We ran PBEsol on MnFeCo2Ni4 (C2/m) (-2.4% uniaxial strain along [001]) and found that its magnetization M is 1.3 μB per atom.

We ran PBE on Cu5Co3 (P-6m2) (at 8 GPa) and found that its magnetization M is 0.6 μB per atom.

When Li2MgMnPd4 (R-3m) (-1.2% biaxial strain in the (0001) plane) is calculated with PBE, the magnetization M is 0.6 μB per atom.

We ran r2SCAN+rVV10 on CrN (I4/mmm) and found that its magnetization M is 0.0 μB per atom.